Computed values

With r²SCAN+D4, we obtain for rhombohedral InSbSe3 (R3m) a me* of 0.20 m₀.
With r2SCAN meta-GGA, we obtain for tetragonal ordered InP0.2As0.8 (I-4m2) (remark: doubtful: the gap is so narrow that the bands may be inverted) a me* of 0.02 m₀.
Calculations on In2AlGa5O12 (P1) with DFT (PBEsol) yield a me* of 0.21 m₀.
Calculations on a sheet of W2SSe3 (P2/m) (2 layers) with GLLB-SC (remark: doubtful) yield a me* of 0.56 m₀.
With DFT-LDA, we obtain for a 2D form of rhombohedral ordered WSe1.75S0.25 (R3m) (1-layer slab) a me* of 0.37 m₀.
With DFT (PBE), we obtain for cubic KNaTaNbO6 (F-43m) (remark: doubtful) a me* of 0.41 m₀.
With DFT (PBEsol), we obtain for orthorhombic BaSrHfTiO6 (Pmm2) a me* of 0.66 m₀.
With TASK, we obtain for cubic SrCaSn2O6 (Fm-3m) a me* of 0.24 m₀.
With DFT-LDA, we obtain for NaLiTa2O6 (R3) a me* of 2.33 m₀.
With PW91, we obtain for SnBiSbTe4 (R3m) (remark: doubtful: the gap is so narrow that the bands may be inverted) a me* of 0.11 m₀.
Calculations on orthorhombic Sn2SiGeO8 (Immm) with DFT (PBEsol) yield a me* of 0.23 m₀.
With DFT (PBEsol), we obtain for cubic ordered Cs0.25Rb0.75H (Pm-3m) a me* of 0.46 m₀.
With DFT (PBE), we obtain for trigonal Y3Al2InN6 (P3m1) a me* of 0.23 m₀.
With PW91, we obtain for ScInAl2O6 (R3) a me* of 0.43 m₀.
With DFT (PBEsol), we obtain for orthorhombic Rb2AgInBr3Cl3 (Fmm2) a me* of 0.20 m₀.
Calculations on a sheet of WMoS3Se (Pm) (1 layer) with optB86b-vdW (remark: doubtful) yield a me* of 0.49 m₀.
Calculations on tetragonal Li6VBr4Cl4 (I4/mmm) with r2SCAN meta-GGA yield a me* of 1.42 m₀.
Calculations on monoclinic YScTaNbO8 (P2) with r2SCAN meta-GGA yield a me* of 2.25 m₀.
Calculations on cubic CaMg3Se4 (Pm-3m) with DFT (PBEsol) yield a me* of 0.28 m₀.
With DFT (PBE), we obtain for orthorhombic Ga2Al3P2As3 (Imm2) (remark: doubtful) a me* of 0.38 m₀.
With rVV10, we obtain for a 2D form of beta-InSe (3 layers thick) a me* of 0.13 m₀.
With DFT-LDA, we obtain for monoclinic ordered Bi2S1.5Se1.5 (Pm) a me* of 0.58 m₀.
With PBE+D3(BJ), we obtain for a sheet of PbSiCS (R3m) (2 layers) a me* of 0.24 m₀.
Calculations on Ga2LaYO6 (R32) with r2SCAN meta-GGA yield a me* of 0.51 m₀.
With r2SCAN meta-GGA, we obtain for rhombohedral Au6AsPS6 (R3) (remark: doubtful) a me* of 0.34 m₀.
Calculations on beta-quartz GeO2 (P6222) with r2SCAN meta-GGA yield a me* of 0.39 m₀.
With PBE+D3(BJ), we obtain for rhombohedral Zn2SnGeO6 (R3) a me* of 0.20 m₀.
Calculations on orthorhombic Pb4SnSeS4 (Imm2) with DFT (PBE) (remark: doubtful: the gap is so narrow that the bands may be inverted) yield a me* of 0.12 m₀.
With rev-vdW-DF2, we obtain for monoclinic ordered GeS0.5Se0.5 (P21/m) a me* of 0.25 m₀.
With DFT (PBE), we obtain for Mg2CdZnO4 (P4mm) a me* of 0.25 m₀.
Calculations on monoclinic W3MoS5Te3 (Pm) with GLLB-SC (remark: doubtful) yield a me* of 0.80 m₀.
Calculations on cubic ordered Rb0.75Na0.25F (Pm-3m) with AM05 yield a me* of 0.54 m₀.